DFT results

Q: What does PBEsol give for cubic intermetallic Ta3Pd (space group Pm-3n) (remark: without LO-TO splitting)?
A: The highest Γ-point phonon frequency is 243 cm⁻¹.

Task: estimate the r²SCAN result for orthorhombic Mg3Se2Te (space group Imm2).
Answer: hole effective mass mh* harmonically averaged over directions 0.745 m0

Q: What does r²SCAN give for ZnAu3 (space group Pm-3m)?
A: The heat of formation is -0.12 eV atom⁻¹.

Q: What does r²SCAN give for tetragonal intermetallic Ta3Nb2Zn (space group P4/mmm)?
A: The density of states within about 0.2 eV of the Fermi energy is 0.916 states/eV per atom, the orientationally averaged unscreened plasma frequency is 5.450 eV, the unscreened plasma energy in the basal plane is 6.155 eV, the c-axis Drude plasma frequency is 3.652 eV, the direction-averaged ρλ is 8.060 10⁻¹⁶ Ω m² and the ρλ figure of merit for basal-plane transport is 6.338 10⁻¹⁶ Ω m².